Computed values

crystal & space group & theory & mean atomic volume [Å³ per atom] \\
\hline
Sr5Ca3Mn7FeO24 & Cm & r2SCAN+U & 11 \\
Sc4Cd3Al & P4/mmm & DFT (r2SCAN) & 21 \\
LiPaSe$_4$U & Imma, orthorhombic & r2SCAN+rVV10 & 30 \\
SrCaZnSbAs & Cmc21 & r2SCAN+rVV10 & 28 \\
BaIn$_2$Pt$_2$ & C2/c, monoclinic & DFT (r2SCAN) & 26 \\
LaCeTh2N4 & P2/m & DFT (r2SCAN) & 18 \\
CeLi$_4$Np$_3$S$_8$ & R-3m, rhombohedral & DFT (r2SCAN) & 22 \\
Cu$_4$P$_2$Y & P4$_2$/mnm, tetragonal & DFT (r2SCAN) & 14 \\
Hf$_3$NTa$_3$ & Fd-3m, cubic & DFT (r2SCAN) & 18 \\
B$_2$MoNiW & Imm2, orthorhombic & DFT (r2SCAN) & 10 \\
AlNSc$_4$Sn & Cmcm, orthorhombic & DFT (r2SCAN) & 20 \\
Ag$_2$Y$_2$Zn$_{15}$ & R-3m, rhombohedral & DFT (r2SCAN) & 16 \\
InSc$_2$Se$_4$ & Cmcm, orthorhombic & DFT (r2SCAN) & 24 \\
CsH$_2$KPd & I4mm, tetragonal & DFT (r2SCAN) & 25 \\
Ba6Sr3In & P21/m & DFT (r2SCAN) & 59 \\
BaO$_4$Sr$_2$Zn & Cmcm, orthorhombic & DFT (r2SCAN) & 17 \\
Pd$_9$Pt$_3$Sr & C2/m, monoclinic & DFT (r2SCAN) & 17 \\
CrI$_2$·2H$_2$O & C2/m, monoclinic & r2SCAN+U+rVV10 & 17 \\
Na$_4$O$_5$W & P-1, triclinic & DFT (r2SCAN) & 12 \\
Fe$_8$Mn$_3$Si$_5$ & Pm-3m, cubic & DFT (r2SCAN) & 11 \\
C$_{11}$H$_{13}$N$_3$O$_3$ & P2$_1$, monoclinic & r2SCAN+rVV10 & 9 \\
HfIrZr & Pnma, orthorhombic & DFT (r2SCAN) & 20 \\
C$_{10}$H$_{13}$N$_3$O$_3$ & P-1, triclinic & r2SCAN+rVV10 & 8 \\
AlHf$_3$Sb$_2$Zr$_3$ & P-62m, hexagonal & DFT (r2SCAN) & 22 \\